tetragonal YSi2(001)/Ag(100) interface
functional: r²SCAN+rVV10
ideal work of separation: 2.41 J/m2
smallest cross-interface atomic separation: 2.53 Å
ΔΦ (YSi2 relative to Ag): 0.289 eV

Ga2AsP(100) [zincblende (110)]/MgTe2(110) interface
functional: r²SCAN+rVV10
ideal work of separation: 0.758 J/m2
smallest cross-interface atomic separation: 2.48 Å
interfacial dipole shift: 0.667 eV

LaSeF(10-12)/AgGaSe2(110) interface
functional: r²SCAN+rVV10
ideal work of separation: 0.807 J/m2
smallest cross-interface atomic separation: 2.44 Å
interfacial dipole shift: -1.53 eV

LaRh(010)/Co2FeAl(100) interface
functional: r²SCAN+rVV10
ideal work of separation: 2.90 J/m2
smallest cross-interface atomic separation: 2.72 Å
ΔΦ (LaRh relative to Co2FeAl): -1.34 eV

RbSmO2(0001)/GeS(100) interface
functional: r²SCAN+rVV10
ideal work of separation: 0.265 J/m2
smallest cross-interface atomic separation: 3.58 Å
interfacial dipole shift: -2.08 eV

Fm-3m Co(110) on I41/a CaMoO4(112)
functional: r²SCAN+rVV10
remark: this method failed a lab check: work of separation
ideal work of separation: 1.27 J/m2

InAs(110)/Ca3SnO(110) interface
functional: r²SCAN+rVV10
ideal work of separation: 1.05 J/m2
smallest cross-interface atomic separation: 2.69 Å
interfacial dipole shift: 2.25 eV

SnS2(0001)/PbS(111) interface
functional: r²SCAN+rVV10
ideal work of separation: 0.221 J/m2
smallest cross-interface atomic separation: 3.20 Å
interfacial dipole shift: 1.09 eV

Ir3Si4(100)/PbZrO3(011) interface
functional: r²SCAN+rVV10
remark: this method failed a lab check: work of separation
ideal work of separation: 2.27 J/m2

CoSi(110)/TiSi2(010) [Fddd] interface
functional: r²SCAN+rVV10
ideal work of separation: 2.93 J/m2
smallest cross-interface atomic separation: 2.18 Å
ΔΦ (CoSi relative to TiSi2): 0.637 eV

4H SiC(11-20)/rhombohedral Ga2O3(01-12) interface
functional: r²SCAN+rVV10
ideal work of separation: 3.80 J/m2
smallest cross-interface atomic separation: 1.67 Å
interfacial dipole shift: 0.812 eV

MgS(100)/LaN(100) interface, fit 2
functional: r²SCAN+rVV10
ideal work of separation: 0.553 J/m2
smallest cross-interface atomic separation: 2.13 Å
interfacial dipole shift: 1.06 eV